DFT results

Q: What does DFT-LDA give for tetragonal Al6 Co1 Ni3 Ti2 (No. 107) (remark: doubtful: it includes the strain energy of another functional's geometry)?
A: The formation energy referenced to the P4/mmm phases of TiNi₂Al₃ and TiCo₂Al₃ is 8.841 meV atom⁻¹.